First-principles data

Formula & Space group & System & Functional & Remark & M_tot per cell [Bohr magnetons] & Largest atomic spin magnetic moment [Bohr magnetons] \\
\hline
HfZrCl8 & P1 & S substituting for Cl (site 4 of 4), 1 in 24 & r2SCAN+rVV10 & - & 1 & 0.508 \\
Al6As5Sb & P3m1 & Ge substituting for As (site 2 of 5), 5% Ge & DFT-PBEsol & doubtful: the moment doesn't fit the electron count, so bands are partly filled on this k-mesh & 0.556 & 0.041 \\
Cd6SSe5 & P3m1 & neutral Cd vacancy (site 6 of 6), 36-atom cell & DFT-PBE & doubtful & 0.300 & 0.021 \\
ordered Mg0.5Cd0.5Se & P3m1, no. 156 & Sb_Cd defect, substituted fraction x = 1/9 & DFT-PBE & doubtful: the moment doesn't fit the electron count, so bands are partly filled on this k-mesh & 0.747 & 0.215 \\
ordered Hf0.5Zr0.5SSe & P3m1, no. 156 & As_S defect (next to 3 Hf), +1% biaxial strain in the (0001) plane, 1/8 doping & r2SCAN+rVV10 & doubtful & 0.222 & 0.041 \\
NiO & R-3m, no. 166 & P_O defect, substituted fraction x = 1/14 & SCAN & doubtful & 0.000 & 1.569 \\
ordered Si0.875Ge0.125 & Cm, no. 8 & In_Ge defect, substituted fraction x = 1/4 & DFT-PBE & doubtful & 0.089 & 0.010 \\
rhombohedral BiAlO3 & - & Hg_Al defect, substituted fraction x = 1/8 & DFT-PBE & - & 1 & 0.209 \\
ordered Mg0.5Zn0.5O & Pmc2_1, no. 26 & neutral V_Mg defect, 32 atoms per supercell & DFT-r2SCAN & - & 2 & 0.363 \\
KInBr2 & P-3m1 & neutral Br interstitial, 36-atom cell & DFT-PBEsol & - & 0.999 & 0.122 \\
Mg2B2O5 & P-1, no. 2 & N_O defect (site 1 of 5), doped with 10% nitrogen & DFT (LDA) & - & 1 & 0.304 \\
ZnN2O6 & Pa-3 & Ga substituting for Zn, 1 in 4 & DFT-PBEsol & - & 0.998 & 0.069 \\
In2AlN3 & P3m1, no. 156 & neutral V_In defect (site 1 of 2), 24 atoms per supercell & DFT-PBEsol & - & 3 & 0.468 \\
MgCdZnO3 & Cm, no. 8 & Ag_Cd defect (site 1 of 2), doped with 16.7% silver & DFT-PBEsol & - & 0.999 & 0.304 \\
YAlO3 & R32, no. 155 & Ge_Al defect, substituted fraction x = 1/8 & DFT-PBEsol & - & 1 & 0.185 \\
Ba2SrZr2SnO9 & Cmmm, no. 65 & Cl_O defect (site 2 of 4), substituted fraction x = 1/18 & DFT-PBE & doubtful & 0.332 & 0.026 \\
ordered Sc0.5In0.5N & Pmm2, no. 25 & C_N defect (site 5 of 6), doped with 16.7% carbon & WC & doubtful & 0.209 & 0.112 \\
Ga2TeSe & P-6m2 & Bi substituting for Te, 1 in 8 & r2SCAN+D3(BJ) & doubtful & 0.451 & 0.085 \\
Ba2CaMoO6 & I4/m, no. 87 & neutral V_O defect (6-fold site), 30 atoms per supercell & DFT-r2SCAN & doubtful: the moment doesn't fit the electron count, so bands are partly filled on this k-mesh & 1.875 & 0.459 \\
rhombohedral BiFeO3 & - & Sn_Bi defect, substituted fraction x = 1/6 & SCAN & doubtful & 0.189 & 3.971 \\
6H-SiC & P63mc & P substituting for Si (site 3 of 3), 1 in 24 & DFT-PBEsol & doubtful & 0.277 & 0.011 \\
B2 CoAl & Pm-3m, no. 221 & neutral H_i defect, 32 atoms per supercell & DFT-PBE & - & 0.417 & 0.058 \\
cubic SrTiO3 & Pm-3m, no. 221 & neutral V_Sr defect, 35 atoms per supercell & DFT-PBEsol & doubtful: the moment doesn't fit the electron count, so bands are partly filled on this k-mesh & 0.899 & 0.047 \\
AlSb & P3m1 & neutral Al vacancy, under -0.75% of biaxial strain in the (0001) plane, 36-atom cell & DFT (LDA) & doubtful & 0.002 & 0.000 \\